Relaxed structures from a DFT study of the aqueous oxidation of the Ga-As bond of Ga(OH)2(H2O)-AsH2 (a cluster model of GaAs) by H2O2; 2 further explicit waters, multistep oxidation

They can include metastable forms and fragments. Learned potentials proposed many of the starting structures.

An intermediate (1 As, 1 Ga, 12 H and 7 O atoms, singlet), relaxed in B3LYP-D4 in a continuum of water:
21
pbc="F F F"
O 0.129 2.108 2.308
Ga -0.481 0.462 1.756
O -1.775 -0.224 2.867
O -1.514 0.766 0.125
As 1.265 -1.127 1.011
O 1.37 -0.041 -2.446
O 0.921 -1.812 -0.537
O -0.037 2.08 -1.571
O -1.634 -1.554 -1.049
H 0.908 2.385 1.803
H -1.391 -0.684 3.628
H -0.996 1.328 -0.542
H -1.678 -0.12 -0.343
H 2.637 -0.504 0.924
H 1.499 -2.273 1.965
H 2.327 0.097 -2.509
H 1.245 -0.727 -1.718
H 0.515 1.339 -1.948
H -0.514 2.458 -2.325
H -2.138 -2.214 -0.55
H -0.659 -1.744 -0.85
